First-principles data

1. tetragonal strontium iridium arsenide SrIr2As2 (100) (No. 139), 6.1 Å film: DFT-LDA (remark: doubtful: it includes the strain energy of another functional's geometry) surface energy 1.51 J/m²